First-principles data

formula & case & functional & remark & ground-state IAO charge of Si [e] \\
\hline
SiO2 layer on the (001) surface of silicon & Si atom (bonded to 3 O at 1.63 to 1.65 Å and 1 B at 2.02 Å; bonded to the added B; 0.3 Å into the Si from the interface) at a Si dangling bond (backed by three Si, a model of the Pb1 centre) with B in place of the Si (charge -1; spin moment 1 μB; 1.0 Å into the Si from the interface) in a stack & HSE06 & one small model of the interface & 1.51 \\
(001) silicon with Hf0.5Zr0.5O2 over an interlayer of SiO2 & Si atom (bonded to 3 Si at 2.39 to 2.44 Å; 0.0 Å from the defect's centre; 0.2 Å into the Si from the Si/SiO2 interface at the channel's upper face) at a Si dangling bond (backed by three Si) (charge -1; 0.2 Å into the Si from the Si/SiO2 interface at the channel's upper face) in a stack & HSE06 & one small model of the interface & -0.32 \\
Si4O5N2 layer on the (001) surface of silicon & Si atom (bonded to 2 O at 1.63 Å and 2 Si at 2.32 to 2.36 Å; bonded to the added O; 1.1 Å into the Si from the interface) at a regular Si-Si bond with added O (charge 0; 0.9 Å into the Si from the interface) in a stack & HSE06 & one small model of the interface & 1.06 \\
SiO2 on 4H-SiC(11-20) & Si atom (bonded to 3 O at 1.61 to 1.67 Å and 1 Si at 2.37 Å; 1.1 Å from the defect's centre; 2.1 Å into the amorphous SiO2 from the interface) at an O vacancy (charge -2; 2.0 Å into the amorphous SiO2 from the interface) in a stack & HSE06 & one small model of the interface; its carriers may lie in a trap of the stack's own; the defect has rebonded away from its first site & 1.39 \\